crystal  case  theory  remark  distance from the F atom to its nearest neighbour, Nb (charge +3) [Å]  distance from the F atom to its nearest neighbour, Li (charge +2) [Å]  distance from the F atom to its nearest neighbour, Li (charge +1) [Å]
ferroelectric LiNbO3  F interstitial (F_{i})  HSE06  the guest may have taken a host atom's site; this charge state isn't settled  2.09  2.12  2.07